According to PET-OMAD-S (machine-learned potential), tetragonal KMg$_4$SbBi$_2$ in P4/mmm (+0.8% axial strain in the [001] direction) (remark: without LO-TO splitting) has a highest phonon wavenumber at q = 0 (without LO–TO splitting) of 257 1/cm.

According to hybrid DFT (HSE06), monoclinic Rb$_2$SeBr$_4$I$_2$ in C2/m has a theoretical minimum direct energy gap of 2.290 eV and a m$_h$* (harmonic average over directions) of 1.107 m0.

At the DFT (PBEsol) level, rhombohedral Zr$_2$AuAl$_3$ in R$\bar{3}$m shows an elastic constant C$_{33}$ of 260.7 GPa, an elastic constant C$_{44}$ of 80.74 GPa, an isotropically averaged Drude plasma energy of 2.750 eV, a Drude plasma frequency for light polarized in the basal plane of 2.741 eV, a c-axis Drude plasma frequency of 2.768 eV and a direction-averaged resistivity scaling figure of merit (ρ$_{0λ}$) of 20.65 10⁻¹⁶ Ω m².

According to DFT (r2SCAN), MgBe3S2Te2 in R3m has an enthalpy of formation of -0.75 eV per atom.

According to PBE0, GaN (+3% (10$\bar{1}$0) biaxial strain) has a lowest optical phonon frequency at Γ (imaginary shown as negative) of 143.7 1/cm.

At the DFT (r2SCAN) level, orthorhombic YInO$_3$ in Pnma (+0.8% (010) biaxial strain) shows a strain energy per atom of 1.274 meV atom⁻¹ and an avg. in-plane stress (+ = tension) of 1.959 GPa.

At the DFT (r2SCAN) level, monoclinic Ba$_2$Ag$_2$IBr$_5$ in Cm shows a m$_h$* (harmonic average over directions) of 1.128 m0, a highest zone-center phonon frequency of the computed cell of 148.9 1/cm and a mixing enthalpy with respect to C2/m BaAgI$_3$ and C2/m BaAgBr$_3$ of 8.068 meV atom⁻¹.

According to PBEsol+SOC, cubic TiAuGa in F$\bar{4}$3m (-2.4% (001) biaxial strain) has a theoretical minimum direct energy gap of 0.456 eV.